{"compound": "WB", "space_group": "P-6m2", "experiment": "WB (β, orthorhombic Bf CrB-type, Cmcm): Young's modulus 608 GPa", "method": "r2SCAN", "modulus of rigidity (G) [GPa]": 87, "tensile modulus [GPa]": 238}
{"compound": "Cd₃Pd₂La", "space_group": "#191", "method": "r2SCAN", "modulus of rigidity (G) [GPa]": 26, "tensile modulus [GPa]": 71}
{"compound": "ScCu₂YTe₄", "space_group": "#10", "method": "r2SCAN+rVV10", "modulus of rigidity (G) [GPa]": 26, "tensile modulus [GPa]": 66}
{"compound": "FeB-type MnB", "method": "r2SCAN", "modulus of rigidity (G) [GPa]": 194, "tensile modulus [GPa]": 471}
{"compound": "Nb₃Ba₂O₉", "space_group": "#164", "method": "r2SCAN", "modulus of rigidity (G) [GPa]": 113, "tensile modulus [GPa]": 283}
{"compound": "Be₆CuNi", "space_group": "#225", "method": "r2SCAN", "modulus of rigidity (G) [GPa]": 71, "tensile modulus [GPa]": 184}
{"compound": "Cd₃CuPd₅", "space_group": "#107", "method": "r2SCAN", "modulus of rigidity (G) [GPa]": 42, "tensile modulus [GPa]": 114}
{"compound": "HfCaO₃", "space_group": "#148", "method": "r2SCAN", "modulus of rigidity (G) [GPa]": 65, "tensile modulus [GPa]": 170}
{"compound": "Cu₄Pr₃Ba", "space_group": "#47", "method": "r2SCAN+rVV10", "modulus of rigidity (G) [GPa]": 12, "tensile modulus [GPa]": 32}
{"compound": "BaNiP2O7", "space_group": "Pnma", "method": "r2SCAN+rVV10", "modulus of rigidity (G) [GPa]": 27, "tensile modulus [GPa]": 67}
{"compound": "Ir₃ThB₂", "space_group": "#191", "method": "r2SCAN", "modulus of rigidity (G) [GPa]": 137, "tensile modulus [GPa]": 350}
{"compound": "Sc4N3", "space_group": "R-3m", "method": "r2SCAN", "modulus of rigidity (G) [GPa]": 89, "tensile modulus [GPa]": 221}